Calculated properties

With GGA-PBEsol, we obtain for rutile-type ZrO<sub>2</sub> a crystallographic density D<sub>x</sub> of 5.356 g cm⁻³, a mean nearest-neighbour (NN) spacing of 2.098 Å, an a of 4.854 Å, a unit-cell parameter c of 3.243 Å and an average nearest-neighbor distance at the 6-coordinate Zr site of 2.099 Å. Experimentally, ZrO2 (baddeleyite, P21/c) has a density of 5.69 g/cm³.
With GGA-PBEsol, we obtain for Co<sub>2</sub>Rh (space group Fd-3m, #227) a net spin moment of 1.52 μB per atom.